Calculated properties

| crystal | space group | system | method | result |
|---|---|---|---|---|
| orthorhombic Li4C2PN3 | Amm2 | - | HSE06@PBE | calculated smallest direct gap 2.966 eV |
| 3C-SiC (110) surface | - | 4.6-Å-thick slab passivated with hydrogen | WC | conduction band minimum below the vacuum level 2.64 eV |
| monoclinic HfZrH4 (010) surface | C2/m | 7.0 Å thick | r²SCAN+rVV10 | density of states N(E) averaged over approximately EF ± 0.2 eV 0.329 states/eV per atom |
| Heusler Ni2MnSn | Fm-3m | (110) surface, 6.4 Å film | PET-OMat-S (machine-learned potential) | surface energy σ 1.29 J/m^2 |